Computed values

With r2SCAN, we obtain for AlSrBa2O4F [P4/nmm] an epitaxial strain on silicon (001) at the optimal symmetry-conserving lattice match of 1.9 %, a minimal coincident interface area (MCIA) with Si(001) at 2% tolerance of 59 Å², a lattice mismatch strain with Si(001) for the best simple match that retains symmetry of 1.9 % and an in-plane strain for the best simple epitaxial match to the silicon (001) substrate of 1.9 %.
With r2SCAN, we obtain for BeCo5MnSi [P4/mmm] an epitaxial strain on silicon (001) at the optimal symmetry-conserving lattice match of 1.2 %, a minimal coincident interface area (MCIA) with Si(001) at 2% tolerance of 15 Å², a lattice mismatch strain with Si(001) for the best simple match that retains symmetry of 1.2 % and an in-plane strain for the best simple epitaxial match to the silicon (001) substrate of 1.2 %.
With r²SCAN+rVV10, we obtain for Ca9Sb4As2O2 [I4/m] an epitaxial strain on silicon (001) at the optimal symmetry-conserving lattice match of 0.9 %, a minimal coincident interface area (MCIA) with Si(001) at 2% tolerance of 59 Å² and an in-plane strain for the best simple epitaxial match to the silicon (001) substrate of 0.9 %.
With r2SCAN, we obtain for AlCaBaF7 [P-421m] an epitaxial strain on silicon (001) at the optimal symmetry-conserving lattice match of 2.0 %, a minimal coincident interface area (MCIA) with Si(001) at 2% tolerance of 30 Å², a lattice mismatch strain with Si(001) for the best simple match that retains symmetry of 2.0 % and an in-plane strain for the best simple epitaxial match to the silicon (001) substrate of 2.0 %.